Simulation summary

| formula | functional | remark | static k value |
|---|---|---|---|
| a-(SiO2)0.75(B2O3)0.125(P2O5)0.125 | r2SCAN | a learned potential made the glass | 3.90 |
| a-(HfO2)0.485(Ta2O5)0.212(SiO2)0.303 | r2SCAN | a learned potential made the glass | 13.9 |
| a-(In2O3)0.46(GeO2)0.263(ZnO)0.204(SnO2)0.073 | r2SCAN | a learned potential made the glass | 14.3 |
| amorphous Sb22Ge13Se65 | r2SCAN | a learned potential made the glass | 16.0 |
| a-(Al2O3)0.802(TiO2)0.198 | r2SCAN | a learned potential made the glass | 10.2 |
| amorphous Si65Y35 oxynitride with 54% N | r2SCAN | a learned potential made the glass | 12.4 |
| amorphous As28Ge28Te23Se21 | r2SCAN | a learned potential made the glass | 16.1 |
| amorphous Si53Ca36La11 oxynitride with 48% N | r2SCAN | a learned potential made the glass | 12.1 |
| a-Ge27Sb19Se54 (at.%) | r2SCAN | a learned potential made the glass | 19.3 |
| a-(La2O3)0.505(Al2O3)0.297(ZrO2)0.198 | r2SCAN | a learned potential made the glass | 20.3 |
| a-Si0.8Y0.2O0.853N0.698 | r2SCAN | a learned potential made the glass | 8.96 |
| a-Si16As29Sb12Te43 (at.%) | r2SCAN | a learned potential made the glass | 20.1 |
| a-Ge35As33Se32 (at.%) | r2SCAN | a learned potential made the glass | 17.2 |
| a-(ZrO2)0.57(SiO2)0.394(Al2O3)0.036 | r2SCAN | a learned potential made the glass | 12.4 |
| a-(HfO2)0.818(Al2O3)0.105(SiO2)0.077 | r2SCAN | a learned potential made the glass | 16.0 |
| a-(Ta2O5)0.316(HfO2)0.382(MgO)0.303 | r2SCAN | a learned potential made the glass | 18.0 |